GaAl2As3 (I-4m2), +2% uniaxial strain along [001]; PBEsol; hole effective mass m_h* harmonically averaged over directions: 0.173 m_0; energy difference ΔE with respect to the unstrained lattice: 2.098 meV per atom; stress along the uniaxial loading direction (positive for tension): 1.534 GPa
cristobalite-type BPO4 (I-4), -1.5% uniaxial strain along [110], other dimensions held; r2SCAN (remark: doubtful); hole effective mass m_h* harmonically averaged over directions: 3.630 m_0
ordered GaSe0.25S0.75, two-dimensional structure, +1.6% uniaxial strain in its plane, at right angles to a shortest lattice vector, other dimensions held; LDA (remark: doubtful); hole effective mass m_h* harmonically averaged over directions: 3.052 m_0
RbKH2 (P4/mmm); TPSS; hole effective mass m_h* harmonically averaged over directions: 1.045 m_0
KCdCO3F (P-6m2); vdW-DF-cx (remark: doubtful); hole effective mass m_h* harmonically averaged over directions: 5.452 m_0
OsO4 (C2/c); rev-vdW-DF2 (remark: doubtful); hole effective mass m_h* harmonically averaged over directions: 4.373 m_0
ordered Hf0.25Ti0.75O2 (Cmmm), +3% biaxial strain in the (100) plane, other dimensions held; r2SCAN; hole effective mass m_h* harmonically averaged over directions: 2.282 m_0; energy difference ΔE with respect to the unstrained lattice: 35.33 meV per atom; mean in-plane stress (negative in compression): 16.39 GPa
Pd3Nb2Se8 (Pbam), -1.2% biaxial strain in the (010) plane; PBE; hole effective mass m_h* harmonically averaged over directions: 4.231 m_0; energy difference ΔE with respect to the unstrained lattice: 1.412 meV per atom; mean in-plane stress (negative in compression): -0.827 GPa
SICl (R-3); RPBE+D3 (remark: doubtful); hole effective mass m_h* harmonically averaged over directions: 1.074 m_0
Na2MoO4 (Fd-3m), -1% uniaxial strain along [001]; PBEsol; hole effective mass m_h* harmonically averaged over directions: 7.295 m_0; energy difference ΔE with respect to the unstrained lattice: 0.345 meV per atom; stress along the uniaxial loading direction (positive for tension): -0.927 GPa
Nb2O5 (Pmm2), +3% biaxial strain in the (001) plane; PBE; hole effective mass m_h* harmonically averaged over directions: 1.923 m_0; energy difference ΔE with respect to the unstrained lattice: 21.88 meV per atom; mean in-plane stress (negative in compression): 9.246 GPa
PbHgTe2 (R3m), +3.6% biaxial strain in the (0001) plane, other dimensions held; PBE+D3(BJ); hole effective mass m_h* harmonically averaged over directions: 0.434 m_0; energy difference ΔE with respect to the unstrained lattice: 16.76 meV per atom; mean in-plane stress (negative in compression): 1.916 GPa
Ga2AlAs3 (P63mc); PBEsol; hole effective mass m_h* harmonically averaged over directions: 0.132 m_0
PbZn5S6 (P3m1); PBE+D3; hole effective mass m_h* harmonically averaged over directions: 0.563 m_0
Ca2LaNbO6 (Pmm2); LDA (remark: doubtful); hole effective mass m_h* harmonically averaged over directions: 2.901 m_0
HfZr3O8 (P-4m2); PBEsol (remark: doubtful); hole effective mass m_h* harmonically averaged over directions: 1.615 m_0
wurtzite BeO; PBE; hole effective mass m_h* harmonically averaged over directions: 1.043 m_0
CaCO3 (Pnma); PBE (remark: doubtful); hole effective mass m_h* harmonically averaged over directions: 2.857 m_0
ordered Hf0.5Zr0.5O2 (P21/m), +2.25% shear strain between [001] and [010]; PBE (remark: doubtful); hole effective mass m_h* harmonically averaged over directions: 1.601 m_0
Cd2SSe (R3m), +1.8% shear strain between [11-20] and [0001]; vdW-DF2 (remark: doubtful: the gap is so narrow that the bands may be inverted); hole effective mass m_h* harmonically averaged over directions: 0.123 m_0
TiSiO4 (Cmmm); PBEsol; hole effective mass m_h* harmonically averaged over directions: 1.832 m_0
Li2ZrTeO6 (R3), -0.8% biaxial strain in the (0001) plane; PBE; hole effective mass m_h* harmonically averaged over directions: 2.703 m_0; energy difference ΔE with respect to the unstrained lattice: 1.128 meV per atom; mean in-plane stress (negative in compression): -1.761 GPa
Mg2Zn3Se5 (R3m); LAK; hole effective mass m_h* harmonically averaged over directions: 0.460 m_0
LaSi2NbO8 (I-4m2); PBE (remark: doubtful); hole effective mass m_h* harmonically averaged over directions: 1.394 m_0